DFT results

r²SCAN run on Gd-Ni-Al compound Gd2Ni2Al (No. 71) finished: mass per unit volume = 8.05 g/cc, signed distance to the hull of all other phases (positive above) = -7 meV/atom, E_coh = 4.65 eV per atom, DOS at EF = 0.71 per eV per atom
r²SCAN+rVV10 run on InTeS (P21/c) finished: mass per unit volume = 5.41 g/cc, signed distance to the hull of all other phases (positive above) = 77 meV/atom, E_coh = 3.22 eV per atom
r²SCAN run on Mn2SiB2 (No. 65) finished: mass per unit volume = 5.83 g/cc, signed distance to the hull of all other phases (positive above) = 77 meV/atom, E_coh = 5.00 eV per atom, DOS at EF = 0.17 per eV per atom
r²SCAN run on Ta6Co16Si7 (tantalum cobalt silicide) (No. 225) finished: mass per unit volume = 10.74 g/cc, signed distance to the hull of all other phases (positive above) = -30 meV/atom, E_coh = 5.86 eV per atom, DOS at EF = 0.70 per eV per atom
r²SCAN+U run on Rb2MnF5 (rubidium manganese fluoride) (No. 123) finished: mass per unit volume = 3.52 g/cc, signed distance to the hull of all other phases (positive above) = -7 meV/atom
r²SCAN run on filled skutterudite LaFe4As12 finished: mass per unit volume = 7.31 g/cc, signed distance to the hull of all other phases (positive above) = -19 meV/atom, E_coh = 3.69 eV per atom, DOS at EF = 0.41 per eV per atom
r²SCAN run on τ-MnAl (P4/mmm) finished: mass per unit volume = 4.90 g/cc, signed distance to the hull of all other phases (positive above) = -66 meV/atom, E_coh = 3.73 eV per atom, DOS at EF = 0.36 per eV per atom [measured: MnAl (τ (L1_0), P4/mmm): density = 5.2 g/cm³]
r²SCAN run on Cu5O2(PO4)2 (P-1) finished: mass per unit volume = 4.76 g/cc, E_coh = 4.66 eV per atom
r²SCAN run on Al2TeS2 (I41md) finished: mass per unit volume = 3.17 g/cc, signed distance to the hull of all other phases (positive above) = -18 meV/atom, E_coh = 4.11 eV per atom
r²SCAN run on MnPtSb (F-43m) finished: mass per unit volume = 10.30 g/cc, signed distance to the hull of all other phases (positive above) = -40 meV/atom, E_coh = 4.43 eV per atom, DOS at EF = 0.30 per eV per atom [measured: density = 10.38 g/cm³ (C1b, slowly cooled from 850 C, ordered)]
r²SCAN run on Ra2NF (No. 166) finished: mass per unit volume = 7.94 g/cc, signed distance to the hull of all other phases (positive above) = 26 meV/atom, E_coh = 3.90 eV per atom
r²SCAN run on CrB-type ScSi finished: mass per unit volume = 3.36 g/cc, signed distance to the hull of all other phases (positive above) = -79 meV/atom, E_coh = 5.21 eV per atom, DOS at EF = 0.49 per eV per atom [measured: density = 3.36 g/cm³ (CrB type)]